Simulation summary

Within r2SCAN with HSE06 band edges, Li on Ca's site in orthorhombic CaZrO3 (Pnma) is found to have a (−/0) level relative to the valence band maximum of 0.95 eV and a (−/0) level's depth below the conduction band minimum of 4.69 eV.

Within r2SCAN with HSE06 band edges, Mg on Al's site in BaAl(BO3)F2 (P-62c) is found to have a (−/0) level relative to the valence band maximum of 2.21 eV and a (−/0) level's depth below the conduction band minimum of 6.09 eV.

N on the B site (NB) in wurtzite BN was studied in r2SCAN with HSE06 band edges, where its (+/2+) level relative to the valence band maximum equals 1.31 eV, its (+/2+) level's depth below the conduction band minimum equals 5.22 eV, its (0/+) level relative to the valence band maximum equals 2.75 eV, its (0/+) level's depth below the conduction band minimum equals 3.78 eV, its (−/0) level relative to the valence band maximum equals 4.53 eV and its (−/0) level's depth below the conduction band minimum equals 2.00 eV.

Within r2SCAN with HSE06 band edges, an interstitial Ti atom (Ti<sub>i</sub>) in baddeleyite-type HfO<sub>2</sub> is found to have a (2−/−) level relative to the valence band maximum of 5.32 eV and a (2−/−) level's depth below the conduction band minimum of 0.37 eV.

Within HSE06, Zn on the Ge site (ZnGe) in ilmenite-type GeO<sub>3</sub>Zn (R-3) is found to have a (−/0) level relative to the valence band maximum of 1.23 eV, a (−/0) level's depth below the conduction band minimum of 3.19 eV, a (2−/−) level relative to the valence band maximum of 1.63 eV and a (2−/−) level's depth below the conduction band minimum of 2.79 eV.

Si substituting for N (SiN) in rhombohedral B<sub>9</sub>MgN (R-3m) was studied in r2SCAN with HSE06 band edges (remark: further charges may be stable), where its (0/+) level relative to the valence band maximum equals 1.05 eV, its (0/+) level's depth below the conduction band minimum equals 1.31 eV, its (−/0) level relative to the valence band maximum equals 2.13 eV and its (−/0) level's depth below the conduction band minimum equals 0.24 eV.

Within r2SCAN with HSE06 band edges, Si substituting for N (SiN) in rhombohedral Ba<sub>2</sub>C<sub>6</sub>CaN<sub>6</sub>O<sub>6</sub> (R-3) is found to have a (−/0) level relative to the valence band maximum of 3.35 eV and a (−/0) level's depth below the conduction band minimum of 2.68 eV.

Within HSE06, As substituting for O (AsO) in cubic O<sub>3</sub>Y<sub>2</sub> (remark: further charges may be stable) is found to have a (+/3+) level relative to the valence band maximum of 2.10 eV, a (+/3+) level's depth below the conduction band minimum of 3.56 eV, a (−/+) level relative to the valence band maximum of 3.45 eV and a (−/+) level's depth below the conduction band minimum of 2.20 eV.